Simulation summary

r2SCAN+rVV10 run on orthorhombic ZnSiN2 in Pna21, +0.5% uniaxial strain along [100] finished: electron effective mass m* = 0.34 m0